DFT results

r2SCAN+rVV10 gives one adsorbed Mo atom on the bare (100) surface of MgO (remark: this method missed its lab check on barriers) a lowest hopping diffusion barrier of 0.150 eV.
GGA-PBEsol predicts that wurtzite-type Al0.75Sc0.25N doped with zinc on 4.17% of the cation sites and oxygen on 4.17% of the anion sites (σ = 0, Al34Sc12Zn2N46O2 SQS (one configuration), homogeneous P reversal, wurtzite → h-BN-like → inverted wurtzite) (remark: the same calculation in r2SCAN+rVV10 missed its lab check; real films switch at far lower fields) has an intrinsic coercive field for forward switching, from the steepest slope of the energy path of 14.5 MV/cm and a backward-switching intrinsic Ec, from the steepest gradient of the energy–polarization path of 13.9 MV/cm.
LAK on r2SCAN geometries gives an O atom (bonded to 2 Ga and 2 Zn; 3.64 Å from the defect) at an O vacancy holding one H (charge -1; as H on metal; the missing O was bonded to 1 In and 2 Zn; nearest metals Zn at 1.6 Å, Zn at 1.9 Å, In at 2.0 Å, Zn at 3.0 Å and Zn at 3.1 Å) in amorphous In-Ga-Zn oxide (In:Ga:Zn = 1:1:2) (remark: such values missed their lab check; a learned potential made the glass; it may ionize in a larger cell; metals trap two of the electrons, and in HSE06 such forms are almost never as stable as charge +1) a ¹⁷O C_Q of 4.75 MHz.
HSE06 + Boltzmann transport with a constant relaxation time predicts that Zr5Sn3 (P63/mcm) (r2SCAN-relaxed structure) (remark: the same calculation in r2SCAN missed its lab check on Hall coefficients for a constant mean free path; a component's sign depends on the scattering that is assumed) has an ordinary RH (B ∥ a, B → 0, 295 K) of 3.12 ×10⁻¹⁰ m³/C, an ordinary part of the weak-field Hall coefficient at 295 K for H//c (RH < 0 if electron-like) of 17.6 ×10⁻¹⁰ m³/C and a 295 K ordinary Hall coeff. (low field, avg. over directions, − for electrons, + for holes) of 7.94 ×10⁻¹⁰ m³/C.
r²SCAN predicts that a Ni-for-In substitution (Ni_In) in ordered In0.125Al0.875N (Cm) (ordered alloy) has a minimum Ni–N interatomic distance in charge state +2 of 1.85 Å, a displacement of Ni from the lattice site in charge state +2 of 0.04 Å, a minimum Ni–N interatomic distance in charge state +1 of 1.88 Å, a displacement of Ni from the lattice site in charge state +1 of 0.01 Å, a minimum Ni–N interatomic distance in charge state 0 of 1.93 Å and a displacement of Ni from the lattice site in charge state 0 of 0.01 Å.
PBE0-D3(BJ)//ωB97X-D3(BJ) gives the reactant complex of the gas-phase reaction Hf(CH3O)3Cp + SiH3NHSiH3 → Hf(N(SiH3)2)(CH3O)3 + CpH (singlet; second reactant: a molecular model of an imide bridge; surface modeled: silicon nitride) (remark: not checked against measurements) a 298 K enthalpy referenced to the isolated reactants of -27.3 kJ/mol.
GGA-PBEsol gives zirconium(IV) oxide (P42/nmc) (tetragonal structure, in tension along [001], other stresses relaxed) (remark: not checked against measurements; in r2SCAN an instability sets in before the peak) an engineering strain corresponding to the ideal tensile strength of 15 %.
HSE predicts that diffusion of La-site Y via La vacancies in hexagonal lanthanum sesquioxide (path: the lowest for long-range travel within one plane, charge -3) (remark: an unconfirmed saddle; not checked against measurements) has a diffusion barrier of 1.89 eV.
r2SCAN + T-matrix and Boltzmann transport predicts that a Pt-for-In substitution (Pt_In) in bixbyite diindium trioxide (Ia-3) (+1 charge state on the S6 indium site, excluding phonon scattering by free carriers) (remark: this method missed its lab check on dopants that give free carriers; the defect's scattering is probably a little low) has a defect density required to reduce the lattice thermal conductivity by 10% at 300 K of 1.8e+20 per cm³.
r²SCAN predicts that an O atom (bonded to 3 In and 1 Zn at 2.07 to 2.23 Å) in amorphous In-Ga-Zn oxide (In:Ga:Zn = 5:1:3) (defect-free, quenched sample 3) (remark: such values missed their lab check; a learned potential made the glass) has a ¹⁷O C_Q of 2.12 MHz and an asymmetry ηQ of the quadrupole coupling tensor of 0.69.
transition-state theory on rev-vdW-DF2//r2SCAN+rVV10 predicts that tetrakis(dimethylamido)hafnium adsorbed on a full inhibitor layer of 1,2-ethanedithiol (bound by ethanedithiol → C2H4* + 2 S* + H2; 2.0 per nm²), less one molecule per cell, on W (110), bare (1.48 nm² of surface per supercell) (remark: not checked against measurements; with estimated vibrations) has an Arrhenius parameter Ea of molecular desorption at 250 °C of 1.30 eV, a log10 of the rate constant for non-dissociative desorption in s⁻¹ at 150 °C of 8.2 and a log10 of the rate constant for non-dissociative desorption in s⁻¹ at 250 °C of 11.2.
PBEsol ΔSCF on r2SCAN+rVV10 geometries predicts that an O atom (bonded to H and C; donating an H bond to O) of intact adsorbed HCOOH on InGaZnO4 (amorphous, bare surface) (adsorbed at an areal density of 0.86/nm²) (remark: not checked against measurements; one small patch, and a learned potential made the glass; at best metastable, as a reacted form is lower) has an O 1s CLS vs. gaseous HCOOH (O site bonded to H and C) of -1.07 eV.
scalar-relativistic CCSD(T) predicts that an isolated pair of neutral Mo and Tc atoms (lowest electronic state found, spin-unrestricted) (remark: unlike r2SCAN's) has a difference between the numbers of majority- and minority-spin electrons at 0.45 Å of 1 and a difference between the numbers of majority- and minority-spin electrons at 0.5 Å of 1.
r2SCAN-D4/SMD//B3LYP-D4 gives Si–Si bond scission by OH⁻ in water for the silicon model cluster SiF3–SiH3 (3 additional explicit H₂O, etchant at 1 mol L⁻¹, associative reaction path) (remark: this method missed its lab check; in ωB97M-V/SMD it lies below a neighboring minimum, so is no barrier from that side) a ΔG‡ of TS2 (2 H transfers) measured from the separated reactants at 25 °C of 2.1 kJ/mol.
HSE gives Ga on Al's site next to a vacancy of N in wurtzite AlN (P63mc) (in its lowest form at each charge) (remark: its two charges lie on unlike sites or axes; not checked against measurements) a CTL (0/-1) referenced to the valence band edge, cell volume changed hydrostatically by -1.5% of 4.520 eV, a CTL (0/-1) referenced to the valence band edge, cell volume changed hydrostatically by +1.5% of 4.465 eV, a thermodynamic transition level ε(0/-1) relative to the valence band maximum under -2% biaxial strain in the (001) plane of 4.490 eV, a thermodynamic transition level ε(0/-1) relative to the valence band maximum under +2% biaxial strain in the (001) plane of 4.405 eV, a thermodynamic transition level (0/-1) relative to the valence band maximum, uniaxial stress along [100] giving -1% strain, energetically preferred orientation of 4.501 eV and a thermodynamic transition level (0/-1) relative to the valence band maximum, uniaxial stress along [100] giving +1% strain, energetically preferred orientation of 4.493 eV.
r2SCAN+rVV10 predicts that polar o-Hf0.5Zr0.5O2 co-doped on the cation sublattice with Ga (9.38%) and V (9.38%) (at zero stress, single quasirandom Hf13Zr13Ga3V3O64 supercell without domain walls, tensor axes: 1 long axis, 3 along P (P = 0 in fluorite)) (remark: not checked against measurements) has an elastic stiffness C11 of 230 GPa, an elastic stiffness C22 of 353 GPa, an elastic stiffness C33 of 360 GPa, an elastic stiffness C23 of 133 GPa, an elastic stiffness C13 of 74 GPa and an elastic stiffness C12 of 98 GPa.